compound	space group	case	functional	remark	result
pristine Cu(111)	-	full inhibitor layer of 1,3-diisopropylimidazol-2-ylidene (bound by IiPr → IiPr*), surface cell area 1.48 nm², 1.3 molecules nm⁻²	rev-vdW-DF2//r2SCAN+rVV10	r2SCAN+rVV10 missed its lab check on layers' densities and losses	mean per-molecule reaction energy (ΔE) -1.89 eV; reaction energy of putting back the most weakly held molecule -1.83 eV
CuAl2	No. 140	silicon at the aluminum position	r2SCAN meta-GGA	not checked against measurements	E_f − E_f,min for Si sites, Cu-rich limit bounded by zero native defect formation energy 0.00 eV; E_f − E_f,min for Si sites, Al-rich limit bounded by zero native defect formation energy 0.41 eV; ΔEf relative to the most stable Si site (midpoint chemical potentials) 0.00 eV
W in place of one Si atom 4.5 Å below the Si-terminated hexagonal MoSi2(10-11) surface	-	-	RPBE on rescaled rev-vdW-DF2 geometries	the same calculation in rev-vdW-DF2 missed its lab check on pure metals	E_sub (W replacing Si, solid W and Si as references) 2.44 eV
anatase TiO2	-	silver at the titanium position	HSE06 hybrid DFT	less sure for a partly filled d or f shell; a charge may not be stable; the host's gap is unsure	(3+/2+) defect level above the top of the valence band 0.00 eV; (3+/2+) defect level below the bottom of the conduction band 3.68 eV
rutile-structured TiO2 with Ti-site co-substitution of 4 Sc and 4 Sb per 8-f.u. supercell	-	lowest arrangement found, stress-free, space group Cmmm, the ideal rutile cell's axes a ≤ b, single domain at 0 K and fixed strain	DFT (PBEsol)	the same calculation in r2SCAN+rVV10 missed its lab check; undoped rutile TiO2 comes out much too soft	lowest principal static dielectric constant 13.9; middle principal value of the diagonalised static permittivity tensor 15.4; largest principal static dielectric constant 15.7
surface reaction cyclo[C(CH2CH3)(SiCl)CHCHCHCH]* → cyclo[C(CH2CH3)(Si)CHCHCHCH]* + Cl* on a δ-Ni2Si(100) surface terminated by Ni (axes chosen so that b < a < c)	-	-	harmonic transition-state theory on r2SCAN+rVV10//rev-vdW-DF2	the same calculation in rev-vdW-DF2 missed its lab check on barriers	log10 k_fwd (s⁻¹) at 200 °C 8.6; log10 k_fwd (s⁻¹) at 300 °C 9.4; log10 k_fwd (s⁻¹) at 400 °C 9.9; base-10 logarithm of the per-site reverse rate constant in s⁻¹ at 300 °C and unit coverages 3.3
monoclinic ZrO2	No. 14	barium at the zirconium position	HSE06 hybrid DFT	a charge may not be stable	ZPL energy for electron capture by the -1 charge state 3.79 eV; lattice relaxation energy for electron capture by the -1 charge state 1.54 eV; avg. phonon energy (e⁻ capture at q = -1) 73 meV; lower bound on the Huang–Rhys factor S for electron capture in charge state -1 21.1; classical barrier for nonradiative electron capture in the -1 charge state 0.83 eV; peak emission energy Eem for electron capture at charge -1 (if radiative) 2.26 eV
SiF overlayer on Rh(111)	-	simulation cell of 1.01 nm² in the surface plane	optB88-vdW//rev-vdW-DF2	at best metastable in rev-vdW-DF2; lies above a mixture of thinner and denser layers in rev-vdW-DF2	mean formation energy per adsorbate at 13.9 per nm², referenced to HF(g), SiH4(g) and H2(g) -1.98 eV
an isolated pair of neutral Zn and Hg atoms	-	lowest electronic state found, positive if the Hg end is positive	scalar-relativistic r2SCAN	-	permanent dipole moment (PDM) at R = 0.8 Å -0.94 D; permanent dipole moment (PDM) at R = 0.9 Å -0.11 D; permanent dipole moment (PDM) at R = 1 Å 0.32 D; permanent dipole moment (PDM) at R = 1.1 Å -0.12 D; permanent dipole moment (PDM) at R = 1.2 Å -0.22 D; permanent dipole moment (PDM) at R = 1.3 Å -0.14 D
free-standing (001) slab of monoclinic (P21/c) Hf0.5Zr0.5O2 with 6 cation layers	-	alternating Hf and Zr planes, 1 O replaced by NH per 27 Å² cell on each surface	HSE06 on r2SCAN+rVV10 geometries	not checked against measurements; sensitive to the arrangement of H; the k-mesh can miss a band edge	bulk-based electron affinity of the surface with the higher vacuum level 2.03 eV; bulk-referenced electron affinity (lower-vacuum-level side) 1.91 eV
amorphous In-Ga-Zn-O (In:Ga:Zn = 5:1:6)	-	In atom (bonded to 5 O; 3.85 Å from the defect) at an O vacancy holding one H (charge +1; as H on metal; the missing O was bonded to 1 In, 1 Ga and 1 Zn; nearest metals Ga at 1.8 Å, Zn at 2.0 Å, In at 2.5 Å, Zn at 3.3 Å and In at 3.8 Å)	r2SCAN meta-GGA	such values missed their lab check, which had only other elements; a learned potential made the glass	¹¹⁵In NQCC (C_Q) 322 MHz; EFG tensor asymmetry 0.84
gas-phase reaction Pt(dmap)2 → Pt(dmap) + dmap	-	dmap: 1-dimethylamino-2-propoxo	a collision-limit estimate on r2SCAN-D4//PBE0-D3(BJ)	not checked against measurements	log10 of an upper bound on the high-pressure rate constant in s⁻¹ at 200 °C -30.6; log10 of an upper bound on the high-pressure rate constant in s⁻¹ at 300 °C -21.3; log10 of an upper bound on the high-pressure rate constant in s⁻¹ at 400 °C -14.7
C-type Y2O3	-	fluorine–fluorine defect pair (F_O–F_O), lowest formation energy configuration for each q	HSE06 hybrid DFT	not checked against measurements	algebraically smallest eigenvalue of Pij, the elastic dipole tensor, in the 0 charge state (positive if the crystal expands) 3.8 eV; P2 (q = 0), elastic dipole tensor eigenvalue with P1 ≤ P2 ≤ P3 (positive for expansion) 5.4 eV; maximum eigenvalue of the elastic dipole tensor Pij for q = 0 (positive = expansive) 6.4 eV
solid In3(C2H6Sb)3(Me)6 (C2H6Sb has SMILES [CH3][Sb-][CH3])	-	molecular crystal in the P21/c structure, primitive cell of 4 formula units	rev-vdW-DF2	-	mass density 2.435 g cm⁻³; unique-axis cell parameter 10.278 Å; frequency of the lowest optical mode at the Γ point 1 cm^-1
AbbA-BccB-CaaC-stacked 3-layer GaSe	-	stacking listed bottom to top, anions in uppercase	optB86b-vdW	not checked against measurements	in-plane lattice constant held at the single-layer value 3.773 Å; Eb per interface 18.71 meV/Å²; electrostatic potential step Δφ across the slab (vacuum above minus below) -47.2 mV; vertical electric polarisation P_2D (upwards taken as positive) -0.418 pC/m
aqueous conversion of [Co(C6H4O2)(H2O)4] (octahedral, quartet, ligand bound by 2 phenolic O) to [Co(C6H4O2)(H2O)3] (trigonal bipyramidal, quartet, ligand bound by 2 phenolic O)	-	balanced by liquid water; ligand, in any protonation state: catecholate	PBE0-D3(BJ)/SMD//B3LYP-D4 with no outer waters	not checked against measurements	ΔG° at 25 °C -4.9 kJ mol⁻¹
Rh_2 on hydroxylated α-Al2O3(0001) (15.3 bridging OH nm⁻²)	-	most favorable stacked or standing-up configuration	r2SCAN+rVV10	-	shortest intracluster Rh–Rh distance 2.22 Å; nearest-neighbor distance to a surface O atom 2.14 Å; total Bader charge of the cluster -0.04 e; net Hirshfeld spin moment of the cluster 4.0 μ_B; E_adh (vs. isolated cluster at its as-adsorbed geometry, positive if bound) 1.54 eV
alpha-quartz SiO2	P3221	vanadium (V, which isn't a vacancy) on Si's site, net spin 1 μB at charge 0 and 2 μB at charge -1	HSE06 hybrid DFT	such values missed their lab check	PL band width W(0 K) for electron capture by the 0 state 0.69 eV; FWHM at 0 K of the luminescence from hole capture by a centre of charge -1 0.67 eV
Cu2O	No. 224	sodium–hydrogen defect pair (Na_Cu–H_i), charge 0, C1 but nearly Cs symmetry, local vibrational mode: the 2nd highest of 3	RPBE at r2SCAN's lattice	-	harmonic vibrational wavenumber 729 cm^-1
calcium- and silicon-codoped wurtzite GaN, with 8.33% and 8.33% of cation sites occupied, respectively	-	unstressed, disorder represented by a single Ga40Ca4Si4N48 quasirandom cell	DFT (PBEsol)	not checked against measurements	static relative permittivity εr normal to c at constant strain 10.68; static dielectric constant along c at fixed strain 11.70
otherwise bare Si(001)-(2×1)	-	reaction Ge2H5* → GeH2* + GeH3* (decomposition of an adsorbed fragment; the group's GeH3 moves to a surface Si atom that is bonded to its site, and its Ge atom bonds to a surface Si atom that is bonded to its site) at neighbouring atoms of two dimers in one row (Si-Ge2H5 and Si-H), 2.36 nm² slab cell	transition-state theory on HSE06-D3(BJ)//r2SCAN+rVV10	r2SCAN+rVV10 missed its lab check on barriers; a state with two lone dangling bonds may have a lower, spin-polarized form	log10 of k in 1/s for the activated step at a temperature of 400 °C 9.1; log10 of k in 1/s for the activated step at a temperature of 600 °C 9.9; log10 of k in 1/s for the activated step at a temperature of 800 °C 10.4; log10 of k in 1/s for the activated step at a temperature of 1000 °C 10.7
free-standing ZrO2 slab (parent phase: polar orthorhombic Pca21, orientation: (100), cation layers: 6)	-	polar axis c, 1×2 cell, bare, doped with 1 Ti for Zr per 51 Å² cell, dopants in the outermost cation layer	r2SCAN on r2SCAN+rVV10 geometries	not checked against measurements	energy to dissolve rutile TiO2 in the host and precipitate monoclinic ZrO2 -0.556 eV per Ti; change in E_vac(dopant side) − E_vac(far side) due to doping 0.86 eV
reaction Ti(CH3CH(CH3)O)(NH)* → Ti(CH3CH(CH3)O)N* + H* on N/Ti-terminated TiN(100)	-	-	r2SCAN+rVV10//rev-vdW-DF2	this method puts whole depositions too far uphill	ΔEr (each adsorbed species calculated separately) 0.86 eV
amorphous In-Ga-Zn oxide (In:Ga:Zn = 1:3:2)	-	Ga atom (bonded to 4 O; 3.42 Å from the defect) at an O vacancy (charge +2; the missing O was bonded to 3 Ga; nearest metals Ga at 1.7 Å, Ga at 1.9 Å, Zn at 3.1 Å, Zn at 3.3 Å and Ga at 3.4 Å)	HSE06 on r2SCAN geometries	such values missed their lab check; a learned potential made the glass; includes a lasting rearrangement of the glass	C_Q (e²qQ/h) of ⁷¹Ga -11.2 MHz
bare Mo(110)	-	inhibitor layer of methanethiol (bound by MeSH → CH3S* + ½ H2), 1.54 nm² cell, 0.7 molecules per nm²	r2SCAN+rVV10	its electronic state is in doubt	electron work function 4.28 eV
gaseous InH2(NMe3)	-	name: dihydrido(trimethylamine)indium	ωB97X-D3(BJ)	-	zero point energy (ZPE) 3.665 eV
the gas-phase dissociative ionization e⁻ + Zn(OH)(acac) → Zn(acac)⁺ + OH + 2 e⁻	-	acac: acetylacetonato	ωB97M-V//ωB97X-D3(BJ)	not checked against measurements	thermochemical onset at 0 K 10.98 eV
4H-SiC	No. 186	chlorine at the carbon position next to vanadium at the silicon position, 4H structure, net charge -1, Cs-symmetric geometry	HSE06 at r2SCAN's lattice	-	average Cl–Si bond length over 2 bonds to the defect Cl 2.208 Å
an N vacancy near the interface of Si3N4 on the polar faces of GaN	-	3.9 Å into the GaN from interface 1, the Ga face, (0001), of GaN against Si3N4, at a site bonded to 4 Ga	HSE06 hybrid DFT	one site in one model	spin-only total magnetic moment of the supercell, charge state +2 1 μ_B; minimum Ga–Ga distance across the vacancy (q = +2) 3.43 Å; Hirshfeld spin moment of the Ga atom carrying the most spin, charge state +2 0.16 μ_B
amorphous In-Ga-Zn-O (In:Ga:Zn = 10:1:1)	-	O atom (neighbours In at 2.11 Å (which has 5 O), In at 2.25 Å (6 O), In at 2.25 Å (5 O), In at 2.30 Å (5 O)), defect-free, melt-quenched sample 4	HSE06 ΔSCF on r2SCAN geometries	not checked against measurements; a learned potential made the glass	core-electron binding energy shift ΔCEBE of O 1s from the O mean in the defect-free film 0.34 eV
perovskite CaTiO3 with 1 Ca vacancy and 1 O vacancy in 8 formula units	-	lowest arrangement found, stress-free, space group P1, pseudocubic axes a ≤ b ≤ c, single domain at 0 K and fixed strain	DFT (PBEsol)	the same calculation in r2SCAN+rVV10 missed its lab check; functionals disagree over twofold along one direction; functionals give different space groups; the cell is polar, so this may be a frozen ferroelectric's response; r2SCAN+rVV10 overestimates undoped CaTiO3's permittivity	isotropic average of the static dielectric tensor 73.5; static dielectric constant ε0 in the a direction 74.3; static relative permittivity along the b axis 46.6; static relative permittivity along the c axis 99.7
amorphous In-Ga-Zn oxide (In:Ga:Zn = 1:2:1)	-	Ga atom (bonded to 6 O; 3.81 Å from the defect) at an O vacancy holding one H (charge -1; as H on metal; the missing O was bonded to 3 Ga; nearest metals Ga at 1.4 Å, Zn at 2.0 Å, Ga at 2.3 Å, Zn at 3.0 Å and Ga at 3.2 Å)	HSE06 on r2SCAN geometries	such values missed their lab check; a learned potential made the glass; metals trap two of the electrons, and in HSE06 such forms are almost never as stable as charge +1	C_Q (e²qQ/h) of ⁷¹Ga 18.7 MHz